Simulation summary

| formula | case | method | remark | result |
|---|---|---|---|---|
| vacuum-separated ZrO2 (110) slab containing 7 cation planes and constructed from the cubic structure (space group Fm-3m) | uncovered surfaces, symmetry kept fixed | HSE06 on r²SCAN+rVV10 geometries | not checked against measurements; keeps its phase only while its symmetry is held | E_surf (mean of both faces) 1.5 J/m2; energy with respect to the bulk monoclinic (P21/c) phase 643.7 meV per cation; absolute difference in E_vac between the top and bottom surfaces 0.00 eV |
| free-standing (110) slab of polar orthorhombic (Pca21) HfO2 with 8 cation layers | polar axis [001], NH3-covered surfaces (1 NH3/36 Å² each) | LDA on r²SCAN+rVV10 geometries | not checked against measurements | E_surf (mean of both faces, relative to the crystal and free NH3 at 0 K) 1.1 J/m2; energy measured from the monoclinic (P21/c) bulk and a reservoir of free NH3 at 0 K 358.3 meV per cation; bulk energy difference ΔE, parent phase minus monoclinic (P21/c) phase 48.6 meV per cation; energy of adsorption on the initially bare film, per NH3 (negative when energetically favoured) -1.788 eV |
| unsupported 8-cation-layer Hf0.5Zr0.5O2 (-101) slab cleaved from the monoclinic P21/c phase | alternating Hf/Zr layers, NH substituted for O at 3 site(s) per 35 Å² cell on each side | HSE06 on r²SCAN+rVV10 geometries | not checked against measurements | E_surf (mean of both faces, relative to the crystal and free NH3 and H2O at 0 K) 2.7 J/m2; energy with respect to the bulk monoclinic (P21/c) phase and isolated NH3 and H2O molecules at 0 K 730.7 meV per cation; total-energy change per substitution of NH for O on the bare film, with uptake of NH3 and release of H2O (negative when energetically favoured) 0.920 eV |